Simulation summary

| formula | system | functional | remark | rms width of the whole ESR spectrum from In, Ga and H hyperfine coupling [mT] | second-moment width √M2 of the full In, Ga and H ESR hyperfine envelope omitting the nucleus with the largest share of M2 [mT] | spin-density participation ratio normalised to a cell of about 170 atoms |
|---|---|---|---|---|---|---|
| low-density amorphous structure of InGaZnO4 at 5.24 grams per cubic centimetre | O vacancy holding one H (charge 0; as H on metal; the missing O was bonded to 1 In and 2 Zn; nearest metals Zn at 1.8 Å, In at 1.9 Å, Zn at 2.1 Å, Zn at 2.5 Å and Zn at 3.2 Å) | HSE06 on r2SCAN geometries | not checked against measurements; a learned potential made the glass; this form is never the stable one in HSE06 | 108.3 | 9.4 | 0.050 |